Calculated properties

formula & symmetry & method & result \\
\hline
CsAt2F & P4/mmm & r2SCAN+rVV10 & hole effective mass in the ab plane 0.80 m_0; hole effective mass along c 2.3 m_0 \\
AuBS2 & No. 15 & r2SCAN+rVV10 & hole effective mass along c 0.45 m_0; mh* normal to the bc plane 0.72 m_0; hole eff. mass (b direction) 1.4 m_0 \\
IrSi3P3 & No. 4 & r2SCAN & hole eff. mass (b direction) 0.43 m_0; hole effective mass at 21 degrees from the crystallographic a direction 1.4 m_0; effective mass of holes in a direction inclined at 4° to [101] 2.2 m_0 \\
Na3ReO5 & No. 152 & r2SCAN & hole effective mass along c 9.8 m_0 \\
VBO4 & No. 82 & r2SCAN & hole effective mass in the ab plane 3.0 m_0; hole effective mass along c 5.1 m_0 \\
Ti2CoIrSb2 & No. 6 & r2SCAN & hole eff. mass (b direction) 0.93 m_0; hole effective mass at 2 degrees from the crystallographic a direction 1.2 m_0; hole eff. mass (2° from ab-plane normal) 8.7 m_0 \\
NaGaCl4 & P212121 & r2SCAN+rVV10 & effective hole mass parallel to a 8.9 m_0; hole effective mass along c 8.9 m_0; hole eff. mass (b direction) 11 m_0 \\
K2NaAgCl4 & No. 74 & r2SCAN+rVV10 & hole eff. mass (b direction) 1.8 m_0; effective hole mass parallel to a 6.0 m_0; hole effective mass along c 39 m_0 \\
SrYSi4N7 & No. 186 & r2SCAN & hole effective mass in the ab plane 5.8 m_0; hole effective mass along c 0.82 m_0 \\
CsRbKH3 & No. 11 & r2SCAN+rVV10 & effective hole mass parallel to a 0.72 m_0; hole eff. mass (b direction) 4.6 m_0; effective hole mass along the ab-plane normal 9.1 m_0 \\
BaAgCd2F8 & No. 2 & r2SCAN & hole effective mass mh* at 19° from the (100) normal 28 m_0 \\
BaGeReO6 & No. 149 & r2SCAN & hole effective mass in the ab plane 2.4 m_0; hole effective mass along c 13 m_0 \\
Cs2RbPbBr5 & Immm & r2SCAN+rVV10 & effective hole mass parallel to a 0.21 m_0; hole eff. mass (b direction) 1.7 m_0 \\
RbIrSe2 & No. 164 & r2SCAN+rVV10 & hole effective mass in the ab plane 0.83 m_0; hole effective mass along c 1.5 m_0 \\
RbCmS2 & No. 194 & r2SCAN+rVV10 & hole effective mass in the ab plane 0.68 m_0; hole effective mass along c 23 m_0 \\
Cu2Ga2Te3S & No. 5 & r2SCAN+rVV10 & hole eff. mass (20° from ab-plane normal) 0.23 m_0; hole eff. mass (b direction) 0.57 m_0; hole effective mass at 20 degrees from the crystallographic a direction 1.6 m_0 \\
AgInTe2 (silver indium telluride) & No. 115 & r2SCAN+rVV10 & hole effective mass in the ab plane 0.41 m_0; hole effective mass along c 0.52 m_0 \\
AgGaTe3 & No. 15 & r2SCAN+rVV10 & hole effective mass mh* at 9° from the (100) normal 0.16 m_0; hole effective mass at 9 degrees from the crystallographic c direction 0.39 m_0; hole eff. mass (b direction) 3.6 m_0 \\
Ba2Cu2Te4O11Br2 & No. 2 & r2SCAN & [1−10] hole mass 0.76 m_0; [110] hole mass 2.0 m_0 \\
Cs2BaPa2O7 & No. 139 & r2SCAN & hole effective mass in the ab plane 2.7 m_0; hole effective mass along c 0.94 m_0 \\
CsKNa2S2 & No. 99 & r2SCAN+rVV10 & hole effective mass in the ab plane 1.8 m_0; hole effective mass along c 4.8 m_0 \\
Li5Ni3Co2O10 & No. 2 & r2SCAN+U & effective mass of holes in a direction inclined at 14° to [01−1] 4.0 m_0; effective mass of holes in a direction inclined at 23° to [111] 7.6 m_0; effective mass of holes in a direction inclined at 18° to [1−1−1] 12 m_0 \\
Cs3LaCl6 & No. 15 & r2SCAN+rVV10 & hole effective mass along c 3.8 m_0 \\
SrNpBr6 & C2/m & r2SCAN+rVV10 & hole effective mass at 5 degrees from the crystallographic c direction 6.2 m_0; hole eff. mass (b direction) 6.7 m_0; hole effective mass mh* at 5° from the (100) normal 11 m_0 \\